Crystal; Functional; Remark; Result
film of molybdenum disulfide (0001) [R3m] on PbTi3O7(001) [P2_1/m]; r2SCAN+rVV10; -; "work of separation 0.30 J m-2; minimum distance across the interface d_min 2.82 Å; interface dipole potential -0.14 eV"
film of niobium diboride (11-20) [P6/mmm] on hafnium diselenide (0001) [P-3m1]; r2SCAN+rVV10; this method failed a lab check: work of separation; work of separation 0.85 J m-2
film of beryllium oxide (10-10) [P6_3mc] on tin selenide (010) [Cmcm]; r2SCAN+rVV10; -; "work of separation 0.45 J m-2; minimum distance across the interface d_min 2.82 Å; interface dipole potential -0.16 eV"
film of InGaSb2(112) [P-4m2] [zincblende (110)] on silver aluminum telluride (110) [I-42d], lattice match 2; r2SCAN+rVV10; -; "work of separation 0.94 J m-2; closest atomic contact across the interface 2.66 Å; interface dipole energy -0.14 eV"
film of niobium-tin(100) [Pm-3n] on Bi2MoO6(100) [Pca2_1]; r2SCAN+rVV10; this method failed a lab check: work of separation; work of separation 2.76 J m-2
film of cadmium sulfide (10-10) [P6_3mc] on magnesium orthosilicate (100) [Pnma]; r2SCAN+rVV10; -; "work of separation 0.72 J m-2; minimum distance across the interface d_min 2.20 Å; interface dipole potential 1.34 eV"
film of LaGa2(10-11) [P6/mmm] on indium phosphide (110) [F-43m]; r2SCAN+rVV10; this method failed a lab check: work of separation; work of separation 1.53 J m-2
film of Cu6Sn5(110) [C2/c] on Ru5Si3(010) [Pbam]; r2SCAN+rVV10; -; "work of separation 3.06 J m-2; minimum distance across the interface d_min 2.41 Å; contact potential difference Φ(Cu6Sn5) − Φ(Ru5Si3) -0.24 eV"
bilayer of KF(H2O)2; r2SCAN+rVV10; -; "work of separation 0.778 J m-2; shear stiffness 47.2 GPa/nm; vertical distance between the layers' facing surface atoms 0.321 Å"
film of potassium lanthanum sulfide (10-11) [R-3m] on zinc germanium phosphide (110) [I-42d]; r2SCAN+rVV10; -; "work of separation 0.54 J m-2; minimum distance across the interface d_min 2.29 Å; interface dipole potential -2.07 eV"
film of niobium nitride (100) [Fm-3m] on dinickel germanide (001) [Pnma]; r2SCAN+rVV10; -; "work of separation 2.78 J m-2; minimum distance across the interface d_min 1.91 Å; contact potential difference Φ(NbN) − Φ(Ni2Ge) -1.66 eV"
film of chromium tetraboride (101) [Pnnm] on Pd3Te2(010) [Cmcm]; r2SCAN+rVV10; -; "work of separation 2.47 J m-2; minimum distance across the interface d_min 2.16 Å; contact potential difference Φ(CrB4) − Φ(Pd3Te2) 0.43 eV"